First-principles data

clean ruthenium (0001) surface, reaction butanal → C4H7O* + H* (by C-H scission), 1.01 nm² supercell / r2SCAN+rVV10 (remark: not checked against measurements) / reaction energy (from the separated reactants to the adsorbed products, with the surface annealed) -2.26 eV
a-InZnO (In:Zn = 1:1), O atom (neighbours Zn at 1.90 Å (which has 4 O), Zn at 1.99 Å (4 O), Zn at 2.01 Å (4 O), Zn at 2.05 Å (4 O); 2.31 Å from the defect) at interstitial H (charge -1; as H on metal; nearest metals Zn at 1.8 Å, In at 1.9 Å, Zn at 2.0 Å, Zn at 3.0 Å and In at 3.1 Å) / r²SCAN (remark: not checked against measurements; a learned potential made the glass; it may ionize in a larger cell; usually not the lowest form at this charge; without the cell's charged background, about 0.2 eV higher per unit of positive charge; with the core hole its sign may differ) / initial-state O 1s binding-energy shift (relative to its element's mean in the defect-free film) -0.20 eV / initial-state O 1s binding-energy shift (relative to the same atom without the defect) -0.53 eV
interstitial B at the Σ9 (221)[1-10] STGB in NiAl (CsCl type), areal solute density 1/0.74 nm⁻² / PBEsol (remark: not checked against measurements) / segregation energy from an interstitial site in bulk NiAl (negative if bound) (most stable site) -1.93 eV
MgO, substitutional platinum on the magnesium site (PtMg), charge-neutral, N↑ − N↓ = 2 / r2SCAN + T-matrix and Boltzmann transport (remark: this method missed its lab check; leaves out scattering by the defect's spin or reorientation) / threshold defect concentration (lowering the lattice thermal conductivity at 300 K by 10%) 1.7e+19 cm⁻³ / threshold defect concentration (lowering the lattice thermal conductivity at 300 K by 50%) 2.9e+20 cm⁻³
monoclinic ZrO2 (P21/c), vacancy of O next to a vacancy of O, charge +1, spin 1/2, on the O site with 4 Zr at a mean 2.21 Å and the O site with 3 Zr at a mean 2.09 Å, about C1 symmetry, nucleus: Zr with 5 O at 2.03 to 2.23 Å, 3.47 Å from the atom with the most spin / HSE06 (remark: hardly checked against measurements for such a metal; much of the isotropic part may be the PAW potential's error; the isotropic part is numerically unsure by about 3 MHz; the orbital term is left out, and may be large; the isotropic part lacks core polarization) / principal ⁹¹Zr hyperfine value (smallest in size) -8.57 MHz / principal ⁹¹Zr hyperfine value (middle in size) -11.3 MHz / principal ⁹¹Zr hyperfine value (largest in size) -41.7 MHz
hydroxylated (0001) surface of wurtzite-type ZnO, bearing 5.6 bridging OH groups per square nanometre, reaction O-H* + WF6 → O-WF5* + HF (first ligand exchange), 1.08 nm² surface cell / r2SCAN+rVV10 (remark: the polar slab has an unscreened field) / H-F distance at the transition state (a bond that the reaction forms) 1.17 Å / W-O distance at the transition state (a bond that the reaction forms) 1.93 Å / O-H distance at the transition state (a bond that the reaction breaks) 1.17 Å / W-F distance at the transition state (a bond that the reaction breaks) 2.35 Å / lower bound on the transition state's imaginary frequency 555 cm-1
a-In-Ga-Zn-O with an In:Ga:Zn atomic ratio of 1:3:2 / r²SCAN (remark: a learned potential made the glass) / mean In-O bond length 2.171 Å / mean Ga-O bond length 1.879 Å / mean Zn-O bond length 2.010 Å / mean coordination number of In 5.41 / mean coordination number of Ga 4.24 / mean coordination number of Zn 4.19
the Σ19 (331)[1-10] symmetric tilt grain boundary in fcc Ag / r²SCAN / radius of the largest interstitial hole, to the nearest nucleus 2.31 Å
MeCHO adsorbed on hydroxylated anatase TiO2(001), with 4.7 terminal OH per nm², coverage 0.78 per nm², reacted: C2H5O2 (with OH from the surface, on Ti) / r2SCAN+rVV10 (remark: not checked against measurements; the real surface's reconstruction is left out; other products may be lower) / reactive adsorption energy from the gas (negative if exothermic) -0.92 eV
amorphous InGaZnO4 cooled from the melt at 270 K/ps, O atom (bonded to 1 In, 1 Ga and 1 Zn; 3.41 Å from the defect) at interstitial H (charge -1; as a hydroxyl; nearest metals Zn at 2.4 Å, Zn at 2.5 Å, Ga at 2.5 Å, Zn at 2.9 Å and Zn at 3.1 Å) / r²SCAN (remark: such values missed their lab check; a learned potential made the glass; metals trap two of the electrons, and in HSE06 such forms are almost never as stable as charge +1) / quadrupole coupling C_Q of ¹⁷O 4.52 MHz / field-gradient asymmetry η 0.59
the gas-phase dissociative ionization e⁻ + Si(O)MeF → SiMeF⁺ + O + 2 e⁻ / B2GP-PLYP-D3(BJ)//ωB97X-D3(BJ) (remark: not checked against measurements) / thermochemical threshold energy at 0 K 14.92 eV
an extra In atom in organosilicate glass (SiCOH) with two methyl groups to three Si, charge +2, Fermi level at mid-gap, mean over cells' lowest sites / r2SCAN+rVV10 on r2SCAN geometries (remark: not checked against measurements; the glass is a bond-switching model) / solution energy (against bulk In) 4.22 eV / solution energy (against a free In atom) 1.58 eV
clean tungsten (110) surface, reaction [C2H5S]* + Mo(CO)6 → [C2H5S]Mo(CO)5* + CO at a full inhibitor layer of ethanethiol (bound by EtSH → C2H5S* + ½ H2; 6.1 per nm²), less one molecule per cell,, 10 Pa gas pressure, 1.48 nm² cell / transition-state theory on optB88-vdW//r2SCAN+rVV10 (remark: not checked against measurements; an unconfirmed saddle; other bonds change too; with estimated vibrations) / log10 of the net rate per site in s⁻¹, ignoring competing reactions (150 °C) -5.6 / log10 of the net rate per site in s⁻¹, ignoring competing reactions (250 °C) -5.1 / log10 of the net rate per site in s⁻¹, ignoring competing reactions (350 °C) -4.6
gaseous InF2I / rev-vdW-DF2//r2SCAN+rVV10 (remark: only r2SCAN+rVV10 has a lab check's verdict) / dimerisation energy (per dimer, negative if bound) -1.78 eV
cubic BAs (#216), interstitial hydrogen diffusion, path: the lowest for long-range travel, charge +1 / HSE06 (remark: not checked against measurements) / lowest principal value of the saddle's elastic dipole less the ground state's orientation average (positive if it expands the crystal) -4.9 eV / middle principal value of the saddle's elastic dipole less the ground state's orientation average (positive if it expands the crystal) -2.4 eV / highest principal value of the saddle's elastic dipole less the ground state's orientation average (positive if it expands the crystal) -1.5 eV
a free-standing (001) film of 7 cation layers cut from polar orthorhombic (Pca21) HfO2, polar axis c, bare, faces named by its polarization as cut / r2SCAN+rVV10 (remark: not checked against measurements; the film left that phase as it relaxed, and what it became depends on the search) / mean bond length in cation layer 1 (counted from the polarization's positive face) 2.052 Å / mean bond length in cation layer 2 (counted from the polarization's positive face) 2.112 Å / mean bond length in cation layer 3 (counted from the polarization's positive face) 2.119 Å / mean bond length in cation layer 4 (counted from the polarization's positive face) 2.119 Å / mean bond length in cation layer 5 (counted from the polarization's positive face) 2.117 Å / mean bond length in cation layer 6 (counted from the polarization's positive face) 2.086 Å
hydrogen interstitial close to the amorphous HfO2/amorphous SiO2 interface, z = 2.5 Å into a-SiO2 (z = 0 at interface 2), nearest bonded atoms 1 O at q = +1 and 1 Si at q = -1 / HSE06 (remark: one site in one model; includes a wider rearrangement of the stack; not converged with the cell's size; this method missed its lab check) / transition level above valence band of amorphous HfO2 (+1/-1) 3.68 eV / transition level below conduction band of amorphous HfO2 (+1/-1) 1.88 eV / transition level above valence band of amorphous SiO2 (+1/-1) 4.17 eV / transition level below conduction band of amorphous SiO2 (+1/-1) 3.30 eV
coincidence interface of B20 CoSi(001) with O-terminated α-quartz SiO2(0001), 8:7 lattice match, 0° rotation, strains of 2.9% and 1.8% in SiO2 / RPBE (remark: the same calculation in r2SCAN missed its lab check; an idealized interface; a lower structure may exist; the partner has distorted; the bare oxygen-rich face may have a lower form; the interface was relaxed in a higher electronic state; its electronic or magnetic state is unsure) / work of adhesion 3.58 J/m² / work of separation (each face keeping its interfacial atoms) 4.11 J/m²
3C-SiC crystal (F-43m) with 1.8×10²¹ germanium atoms per cubic centimeter incorporated on 3.7% of its carbon sites, periodic dopants in charge state q = 0, undoped lattice parameters from r2SCAN, w/o SOC / r²SCAN (remark: not checked against measurements; the valence band edge is ill-defined) / calculated mean energy of the Ge p level in the gap (above the valence band edge) 0.37 eV / calculated bottom of the Ge p level in the gap (above the valence band edge) -0.32 eV / calculated top of the Ge p level in the gap (above the valence band edge) 0.80 eV / filling of the Ge p level in the gap 100 % / share on Ge of the Ge p level in the gap 27 %
SiOCN (amorphous, 11 at% H, model formula Si40O40N18C10H14), one CH4 molecule, at one cell's bottleneck, in a ring of 9 Si, 2 C, 4 N and 3 O atoms, centred 1.66 Å from the nearest atom of the undisturbed glass, closest contact H to H 1.79 Å, at the transition state / r2SCAN+rVV10 (remark: the glass is a bond-switching model) / harmonic wavenumber of the guest with the glass held still (7th highest mode) 1360 cm-1 / harmonic wavenumber of the guest with the glass held still (8th highest mode) 1330 cm-1 / harmonic wavenumber of the guest with the glass held still (9th highest mode) 1290 cm-1 / harmonic wavenumber of the guest with the glass held still (10th highest mode) 570 cm-1 / harmonic wavenumber of the guest with the glass held still (11th highest mode) 500 cm-1 / harmonic wavenumber of the guest with the glass held still (12th highest mode) 400 cm-1
gas-phase dissociative ionization e⁻ + AlMe2(OEt) → AlMe2⁺ + OEt + 2 e⁻ / ωB97M-V//ωB97X-D3(BJ) (remark: not checked against measurements; a structure keeps a stray imaginary mode) / thermochemical threshold energy at 0 K 11.01 eV
H/Si0.5Ge0.5(100)-(2×1) (two H per dimer, one on each atom), reaction Si2H6 → SiH2(SiH3)* + H* (opening one of the surface's Si-Ge bonds), 10 Pa gas pressure, 1.22 nm² cell / transition-state theory on optB88-vdW//r2SCAN+rVV10 (remark: r2SCAN+rVV10 missed its lab check on sticking probabilities; one random arrangement of the alloy; with estimated vibrations) / log10 of the net rate per site in s⁻¹, ignoring competing reactions (150 °C) -16.2 / log10 of the net rate per site in s⁻¹, ignoring competing reactions (250 °C) -12.8 / log10 of the net rate per site in s⁻¹, ignoring competing reactions (350 °C) -10.5 / log10 of the net rate per site in s⁻¹, ignoring competing reactions (450 °C) -9.0
model native oxide of Cu: Cu2O(100), bridging OH coverage 5.6 per nm², reaction O-H* + AlMe3 → O-AlMe2* + CH4 (AlMe3 = trimethylaluminium), 1.43 nm² supercell / rev-vdW-DF2//r2SCAN+rVV10 (remark: r2SCAN+rVV10 missed its lab check on barriers) / activation barrier (from the adsorbed state) 0.45 eV / transition-state energy (relative to the separated reactants) -0.70 eV
hydrogenated amorphous SiC with 42 atomic percent hydrogen (simulated as Si40C44H60), one Kr atom / r2SCAN+rVV10 (remark: not checked against measurements; the glass is a bond-switching model) / solution energy at the lowest site (from the free gas, negative if bound, median over 5 cells) 0.20 eV / solution energy at the lowest site with zero-point energy (from the free gas, negative if bound, median over 5 cells) 0.22 eV
Hf(NH2)I4 adsorbed on Hf/N-terminated HfN(100) / rev-vdW-DF2 (remark: the program warned about an electronic state) / shortest bond from adsorbate Hf to surface N 2.29 Å / shortest bond from adsorbate Hf to surface Hf 3.28 Å / shortest bond from adsorbate I to surface Hf 2.90 Å / shortest bond from adsorbate N to surface Hf 2.23 Å / longest Hf-I bond length within the adsorbate 2.96 Å / Hf-N bond length within the adsorbate 2.20 Å
aqueous cleavage of the Si-As bond of Si(OH)3-AsH2 (a cluster model of arsenic-doped silicon) by HF, extra explicit waters: 3, etchant: 1 M, mechanism: associative / B3LYP-D4/C-PCM (remark: this method missed its lab check) / Gibbs energy rise at 25 °C (between the two points that set ωB97M-V's barrier) 59.9 kJ/mol
NiSi(010) (Pnma, b < a and b < c) with 3.5 Cl atoms per nm² adsorbed on the clean surface, removal of one surface atom as NiCl2(g), 1.13 nm² surface cell / r2SCAN+rVV10 (remark: not checked against measurements; an upper bound; the starting surface has a lower form) / removal energy (at the easiest site found, with any ligands taken from the surface) 4.88 eV
the reactant complex of the gas-phase reaction HfCpCl3 + cyclo[NHSiH2NHSiH2] → Hf(cyclo[NSiH2NHSiH2])CpCl2 + HCl, singlet; second reactant: a molecular model of a silazane ring of two Si; surface modeled: silicon nitride / r2SCAN-D4//ωB97X-D3(BJ) (remark: not checked against measurements; a structure keeps a stray imaginary mode) / enthalpy at 298 K relative to the separated reactants -52.6 kJ/mol
fragmentation of gaseous WCl4(OH) into WCl4 and OH⁻ upon electron capture / r2SCAN-D4//ωB97X-D3(BJ) (remark: not checked against measurements) / thermochemical threshold energy at 0 K 1.99 eV
cluster of 2 Cu atoms on a 1L h-BN sheet, most stable isomer not lying flat on the surface / r2SCAN+rVV10 / shortest Cu-Cu distance within the cluster 2.19 Å / shortest distance to a surface N atom 2.02 Å / net Bader charge on the cluster 0.00 e / net Hirshfeld spin moment on the cluster 0.0 μB / adhesion energy against the free cluster frozen in this shape (positive if bound) 1.05 eV
Ti(NMe2)4 adsorbed on Si(100)-(2×1), with one F on each dimer atom, intact molecule, surface coverage 0.85 nm^-2 / r2SCAN+rVV10 (remark: partly dissociated, with a bond stretched by over 18%; at best metastable, as a reacted form is lower in r2SCAN+rVV10) / net Bader charge on the adsorbate 0.13 e / vacuum level shift on adsorption -1.70 eV
gaseous SrCp, name: (cyclopentadienyl)strontium / CCSD(T)//ωB97X-D3(BJ) (remark: not checked against measurements) / vertical ionization energy 4.97 eV / adiabatic ionization energy 4.92 eV / vertical electron affinity 0.80 eV / adiabatic electron affinity 0.89 eV / anion vertical detachment energy 0.91 eV